{"formula": "Ga5NPAs3", "sg": "Cm", "case": "at 2 GPa", "xc": "PET-OMat-S+D3(BJ) (machine-learned potential)", "mean atomic volume [Å^3/atom]": 19.1}